Simulation summary

triclinic TlRuH2Cl8 (No. 2) was studied in r2SCAN+rVV10, where its volume equals 22.7 Å^3/atom.
Within DFT (r2SCAN), Pd4Au2Bi3 (C2/m) is found to have a volume of 20.2 Å^3/atom.
orthorhombic BaSr2SnSe4 (barium strontium tin selenide) (No. 74) was studied in r2SCAN+rVV10, where its volume equals 31.2 Å^3/atom.
Within r2SCAN+rVV10, trigonal Y2SiI2 (No. 164) is found to have a volume of 32.4 Å^3/atom.
Within r2SCAN+rVV10, Am5S6 (C2/m) is found to have a volume of 25.5 Å^3/atom.
Within DFT (r2SCAN), Li4BeF6 (Cc) is found to have a volume of 9.9 Å^3/atom.
monoclinic K2SnF8 (potassium tin fluoride) (No. 12) was studied in DFT (r2SCAN), where its volume equals 17.3 Å^3/atom.
hexagonal ZrMnSi (zirconium manganese silicide) (No. 189) was studied in DFT (r2SCAN), where its volume equals 16.3 Å^3/atom.
Within DFT (r2SCAN), orthorhombic Sc7Fe2Se2 (scandium iron selenide) (No. 44) is found to have a volume of 20.0 Å^3/atom.
ScNiZn3 (Pm-3m) was studied in DFT (r2SCAN), where its volume equals 14.8 Å^3/atom.
monoclinic Tl2AgNpS4 (thallium silver neptunium sulfide) (No. 10) was studied in DFT (r2SCAN), where its volume equals 24.6 Å^3/atom.
tetragonal K2YbI4 (potassium ytterbium iodide) (No. 139) was studied in r2SCAN+rVV10, where its volume equals 45.6 Å^3/atom.
Within DFT (r2SCAN), monoclinic Ba8RhPtAu2 intermetallic (No. 10) is found to have a volume of 45.6 Å^3/atom.
RbLuP2S6 (P-1) was studied in DFT (r2SCAN), where its volume equals 24.7 Å^3/atom.
orthorhombic NaCaF3 (sodium calcium fluoride) (No. 62) was studied in DFT (r2SCAN), where its volume equals 14.3 Å^3/atom.
tetragonal VCoPd6 intermetallic (No. 123) was studied in DFT (r2SCAN), where its volume equals 14.4 Å^3/atom.